Dy(HCO2)3 (space group R3m) | r²SCAN | distance to the next valence band: 0.00 eV
CaCu2In3 (space group P6/mmm) | r²SCAN | absorption of a small sphere in water (400 to 700 nm): 17 μm²/μm³ | absorption of a small sphere in water (700 to 1350 nm): 3.6 μm²/μm³
GeSb2Se4 (space group R3m) | r2SCAN+rVV10 | states at Fermi level with spin-orbit coupling: 0.002 per eV per atom
Au2SnU (space group I4/mmm) | r²SCAN | density: 14 g/cm³
HNaO6V2 (space group C2/c) | r2SCAN shifted to the HSE06 gap | onset of direct absorption at 1 per μm: 4.69 eV | computed onset above band gap: 0.10 eV | onset of direct absorption at 10 per μm: 4.76 eV | direct absorption at 589 nm: 0.00 per μm | efficiency of an ideal solar cell 0.5 μm thick by direct absorption: 0.0 %
Ge3La2MnPd4 (space group P-4m2) | r²SCAN | electrons per atom (filled shells, La 5d): 2.1 | band centre from the Fermi level (filled shells, La 5d): -2.40 eV | electrons per atom (filled shells, La 4f): 0.2 | band centre from the Fermi level (filled shells, La 4f): -2.00 eV | electrons per atom (filled shells, Mn 3d): 5.4 | band centre from the Fermi level (filled shells, Mn 3d): -3.50 eV
K2LiVSe4 (space group Fddd) | r2SCAN+rVV10 shifted to the HSE06 gap | refractive index at 589 nm (along a): 3.26 | refractive index at 589 nm (along b): 2.70 | refractive index at 589 nm (along c): 2.59
Au4Mg2SrZn (space group R-3m) | r²SCAN | unscreened plasma energy of free electrons: 4.92 eV | least unscreened plasma energy over polarisations: 3.39 eV | plasmonic quality −ε1/ε2 at 633 nm: 0.41 | sunlight absorbed by an opaque piece: 30 % | daylight through a 10 nm film: 19 % | width of hyperbolic range: 0.00 eV
AsLaSeZn (space group R-3m) | r2SCAN+rVV10 | band centre from the valence band top (filled shells, As 4s): -10.64 eV | electrons per atom (filled shells, As 4p): 4.4 | band centre from the valence band top (filled shells, As 4p): -2.45 eV | electrons per atom (filled shells, Se 4p): 4.5 | band centre from the valence band top (filled shells, Se 4p): -1.53 eV
B4YZr (space group P6/mmm) | r²SCAN | bulk modulus: 202 GPa
Au2BaInSn (space group P4/nmm) | r²SCAN | volume: 26.5 Å³ per atom
Br6CeHg (space group P-31m) | HSE06 | computed band gap: 2.33 eV